First-principles data

According to PBEsol+SOC, the (100) surface of Pt7Ni4 (P-1) (4.5 Å film) has a net magnetic moment of 0.3 μB/atom.
According to HSE06 hybrid DFT, a (100)-cut slab of TiEuO₃Cl (slab thickness of about 9 Å) has a net magnetic moment of 1.0 μB/atom.
According to HSE06 hybrid DFT, NiEuSi₂(001) (Cmcm) (4.0 Å slab) (remark: not the ground state) has a net magnetic moment of 1.9 μB/atom.
According to PBEsol+SOC, Cu₂DySi₂ (I4/mmm) has a net magnetic moment of 0.9 μB/atom.
At the rev-vdW-DF2 level, TaCo2Te3 (P21/m) shows a net magnetic moment of 0.2 μB/atom.
According to HSE06 hybrid DFT, ZnVHf₂(110) (P4/mmm) (6.9 Å slab) has a net magnetic moment of 0.6 μB/atom.
According to DFT-LDA, HfNb2TiO8 (Cmm2) has a net magnetic moment of 0.1 μB/atom.
At the mTASK level, a sheet of MnS2O6F2 (P-3) (1 layer) shows a net magnetic moment of 0.5 μB/atom.
According to rMGGAC, FeOs2RuAl8 (Pm) has a net magnetic moment of 0.1 μB/atom.
According to r2SCAN meta-GGA, EuZn2Si2 (Fmmm) has a net magnetic moment of 1.4 μB/atom.
According to DFT (PBEsol), a (001)-cut slab of VSiO₃ (≈10-Å-thick layer with the outermost O substituted by S, indices in the ordered crystal's lattice basis) has a net magnetic moment of 0.6 μB/atom.
At the HSE06 hybrid DFT level, Co₃Ir₂ (I4/mmm) shows a net magnetic moment of 1.3 μB/atom.
At the r2SCAN meta-GGA level, RuCr₃V₂Mn₂ (Pmmm) (remark: doubtful) shows a net magnetic moment of 0.3 μB/atom.
According to DFT (PBEsol), the (110) surface of Co (Fm-3m) (8.6 Å film) has a net magnetic moment of 1.7 μB/atom.
According to r2SCAN meta-GGA, Cu₄Ni₃CoMo₂Nb₆ (Fmm2) has a net magnetic moment of 0.0 μB/atom.
According to DFT (PBEsol), CuNi(001) (C2/m) (8.5 Å slab) has a net magnetic moment of 0.1 μB/atom.
According to DFT (PBEsol), Fe₄VTi₃(110) (P4/mmm) (8.2 Å slab) has a net magnetic moment of 0.0 μB/atom.
According to HSE06 hybrid DFT, Ca2CuAgCoO2S2 (I-4m2) has a net magnetic moment of 0.3 μB/atom.
According to r2SCAN meta-GGA, the (100) surface of MnPdNiGa (I-4m2) (3.8 Å film) has a net magnetic moment of 1.1 μB/atom.
According to optPBE-vdW, a two-dimensional structure of MnCa₂Br₆ (C2/m) (2L) has a net magnetic moment of 0.6 μB/atom.
According to optPBE-vdW, α-TeVO4 (P21/c) has a net magnetic moment of 0.2 μB/atom.
At the rVV10 level, NiCo₄ (Immm) shows a net magnetic moment of 1.4 μB/atom.
According to r2SCAN meta-GGA, Co₄Zn₄Pt (Cm) has a net magnetic moment of 0.7 μB/atom.
According to r2SCAN+rVV10, GaMnInF₆(112̄0) (P312) (5.4 Å slab) has a net magnetic moment of 0.6 μB/atom.
At the r2SCAN+D3(BJ) level, V₂Nb₂CN₃(112̄0) (P3m1) (5.8 Å slab) shows a net magnetic moment of 0.4 μB/atom.
According to DFT (PBEsol), Rh₂Cr(101̄0) (P6̄2m) (6.1 Å slab) has a net magnetic moment of 0.5 μB/atom.
According to HSE06 hybrid DFT, the (10-10) surface of Fe2CoNi3 (P-3m1) (6.4 Å film) (remark: doubtful: the cells may be in different spin or electronic states, so their differences needn't come from the stated change) has a net magnetic moment of 1.8 μB/atom.
According to r2SCAN meta-GGA, VGdO₃ (Pnma) (remark: not the ground state) has a net magnetic moment of 1.8 μB/atom.
At the r2SCAN meta-GGA level, a (010)-cut slab of NiSrF₄ (≈7-Å-thick layer with the outermost F substituted by Br, indices in the ordered crystal's lattice basis) shows a net magnetic moment of 0.3 μB/atom.
According to r2SCAN meta-GGA, a (10-10) film of MgCd2S3 (about 10 Å thick ({211} on the underlying cubic axes), with Mn for the outermost Cd) has a net magnetic moment of 0.6 μB/atom.
According to DFT (PBEsol), CuCd₂P₂O₈(001) (P1̄) (13.0 Å slab) has a net magnetic moment of 0.1 μB/atom.
According to HSE06 hybrid DFT, Cu₂AgCo₃ (Pm) has a net magnetic moment of 1.0 μB/atom.